{"formula": "V8C7", "sg": "P4332", "xc": "r2SCAN meta-GGA", "mean Bader charge (V) [e]": 1.48, "mean Bader charge (C) [e]": -1.69}
{"formula": "ordered TiIBr0.5Cl0.5", "sg": "Pmn21", "xc": "r2SCAN+U+rVV10", "mean Bader charge (Ti) [e]": 1.43, "mean Bader charge (I) [e]": -0.67, "mean Bader charge (Br) [e]": -0.74, "mean Bader charge (Cl) [e]": -0.79}
{"formula": "Sr2Sc2Bi2S", "sg": "I4/mmm", "xc": "r2SCAN+rVV10", "mean Bader charge (Sr) [e]": 1.37, "mean Bader charge (Sc) [e]": 1.44, "mean Bader charge (Bi) [e]": -1.93, "mean Bader charge (S) [e]": -1.76}
{"formula": "SrAg2F8", "sg": "I422", "xc": "r2SCAN meta-GGA", "mean Bader charge (Ag) [e]": 1.55, "mean Bader charge (Sr) [e]": 1.76, "mean Bader charge (F) [e]": -0.61}
{"formula": "LaRh2GeSi", "sg": "I4mm", "xc": "r2SCAN meta-GGA", "mean Bader charge (La) [e]": 1.57, "mean Bader charge (Rh) [e]": -0.83, "mean Bader charge (Ge) [e]": -0.23, "mean Bader charge (Si) [e]": 0.31}
{"formula": "Ti2Ta4C3Sb3", "sg": "C2/c", "xc": "r2SCAN meta-GGA", "mean Bader charge (Ti) [e]": 1.48, "mean Bader charge (Ta) [e]": 1.45, "mean Bader charge (C) [e]": -2.03, "mean Bader charge (Sb) [e]": -0.89}
{"formula": "Nb2RhTe4", "sg": "C2/m", "xc": "r2SCAN meta-GGA", "mean Bader charge (Rh) [e]": -0.13, "mean Bader charge (Nb) [e]": 1.05, "mean Bader charge (Te) [e]": -0.49}
{"formula": "Sr4SiAt4", "sg": "C2/m", "xc": "r2SCAN+rVV10", "mean Bader charge (Sr) [e]": 1.42, "mean Bader charge (Si) [e]": -2.42, "mean Bader charge (At) [e]": -0.81}
{"formula": "Hg3In4I4", "sg": "P-1", "xc": "r2SCAN+rVV10", "mean Bader charge (Hg) [e]": -0.04, "mean Bader charge (In) [e]": 0.61, "mean Bader charge (I) [e]": -0.57}
{"formula": "Mg5PdAu6", "sg": "Immm", "xc": "r2SCAN meta-GGA", "mean Bader charge (Mg) [e]": 1.63, "mean Bader charge (Pd) [e]": -0.27, "mean Bader charge (Au) [e]": -1.31}
{"formula": "LaCu7Zn5", "sg": "Imm2", "xc": "r2SCAN meta-GGA", "mean Bader charge (La) [e]": 1.49, "mean Bader charge (Cu) [e]": -0.18, "mean Bader charge (Zn) [e]": -0.05}
{"formula": "Sm2O3", "sg": "C2/m", "xc": "r2SCAN meta-GGA", "mean Bader charge (Sm) [e]": 2.15, "mean Bader charge (O) [e]": -1.43}
{"formula": "Bi5Al3Cl12", "sg": "R-3c", "xc": "r2SCAN+rVV10", "mean Bader charge (Bi) [e]": 0.49, "mean Bader charge (Al) [e]": 2.46, "mean Bader charge (Cl) [e]": -0.82}
{"formula": "YNi2Zn9", "sg": "I41/amd", "xc": "r2SCAN meta-GGA", "mean Bader charge (Y) [e]": 1.70, "mean Bader charge (Ni) [e]": -0.47, "mean Bader charge (Zn) [e]": -0.08}
{"formula": "W3B2", "sg": "Immm", "xc": "r2SCAN meta-GGA", "mean Bader charge (W) [e]": 0.60, "mean Bader charge (B) [e]": -0.91}
{"formula": "CsSrYCl6", "sg": "P312", "xc": "r2SCAN+rVV10", "mean Bader charge (Cs) [e]": 0.90, "mean Bader charge (Sr) [e]": 1.63, "mean Bader charge (Y) [e]": 2.19, "mean Bader charge (Cl) [e]": -0.79}
{"formula": "MnSnO3", "sg": "C2/c", "xc": "r2SCAN+U", "mean Bader charge (Mn) [e]": 1.54, "mean Bader charge (Sn) [e]": 2.52, "mean Bader charge (O) [e]": -1.35}
{"formula": "FrOsF6", "sg": "R-3", "xc": "r2SCAN meta-GGA", "mean Bader charge (Fr) [e]": 0.98, "mean Bader charge (Os) [e]": 2.76, "mean Bader charge (F) [e]": -0.62}
{"formula": "Y2Pd4AuGe3", "sg": "P-4m2", "xc": "r2SCAN meta-GGA", "mean Bader charge (Y) [e]": 1.82, "mean Bader charge (Pd) [e]": -0.72, "mean Bader charge (Au) [e]": -0.63, "mean Bader charge (Ge) [e]": -0.04}
{"formula": "MoPd4Cu", "sg": "Pmmm", "xc": "r2SCAN meta-GGA", "mean Bader charge (Mo) [e]": 0.91, "mean Bader charge (Pd) [e]": -0.29, "mean Bader charge (Cu) [e]": 0.25}
{"formula": "Cs5CrCl8", "sg": "Cmmm", "xc": "r2SCAN+U+rVV10", "mean Bader charge (Cs) [e]": 0.87, "mean Bader charge (Cr) [e]": 1.69, "mean Bader charge (Cl) [e]": -0.75}
{"formula": "Yb2SI2", "sg": "R-3m", "xc": "r2SCAN+rVV10", "mean Bader charge (Yb) [e]": 1.49, "mean Bader charge (S) [e]": -1.56, "mean Bader charge (I) [e]": -0.71}
{"formula": "Hf2Cu3Ga4", "sg": "Cmce", "xc": "r2SCAN meta-GGA", "mean Bader charge (Hf) [e]": 1.43, "mean Bader charge (Cu) [e]": -0.49, "mean Bader charge (Ga) [e]": -0.35}
{"formula": "La3PSe2", "sg": "C2/c", "xc": "r2SCAN+rVV10", "mean Bader charge (La) [e]": 1.60, "mean Bader charge (P) [e]": -1.89, "mean Bader charge (Se) [e]": -1.46}
{"formula": "YAsO3", "sg": "R3m", "xc": "r2SCAN meta-GGA", "mean Bader charge (Y) [e]": 2.28, "mean Bader charge (As) [e]": 1.73, "mean Bader charge (O) [e]": -1.34}
{"formula": "Hf5FeZn4", "sg": "P4/mmm", "xc": "r2SCAN meta-GGA", "mean Bader charge (Hf) [e]": 1.13, "mean Bader charge (Fe) [e]": -1.34, "mean Bader charge (Zn) [e]": -1.08}
{"formula": "La2IrGa8", "sg": "P4/mmm", "xc": "r2SCAN meta-GGA", "mean Bader charge (La) [e]": 1.26, "mean Bader charge (Ir) [e]": -1.42, "mean Bader charge (Ga) [e]": -0.14}
{"formula": "CsK2Te2", "sg": "P21/m", "xc": "r2SCAN+rVV10", "mean Bader charge (Cs) [e]": 0.77, "mean Bader charge (K) [e]": 0.77, "mean Bader charge (Te) [e]": -1.15}
{"formula": "C7H9ClN4O4S", "sg": "P-1", "xc": "r2SCAN+rVV10", "mean Bader charge (C) [e]": 0.36, "mean Bader charge (H) [e]": 0.30, "mean Bader charge (O) [e]": -1.05, "mean Bader charge (N) [e]": -1.05, "mean Bader charge (S) [e]": -0.05, "mean Bader charge (Cl) [e]": 3.30}
{"formula": "Rb3Sb2OCl10", "sg": "I4/mmm", "xc": "r2SCAN+rVV10", "mean Bader charge (Rb) [e]": 0.88, "mean Bader charge (Sb) [e]": 2.32, "mean Bader charge (O) [e]": -1.24, "mean Bader charge (Cl) [e]": -0.60}
{"formula": "TlPbLaBr6", "sg": "P-31c", "xc": "r2SCAN+rVV10", "mean Bader charge (Tl) [e]": 0.73, "mean Bader charge (Pb) [e]": 1.21, "mean Bader charge (La) [e]": 2.01, "mean Bader charge (Br) [e]": -0.66}
{"formula": "CuPtS4", "sg": "C2/c", "xc": "r2SCAN+rVV10", "mean Bader charge (Cu) [e]": 0.65, "mean Bader charge (Pt) [e]": 0.31, "mean Bader charge (S) [e]": -0.24}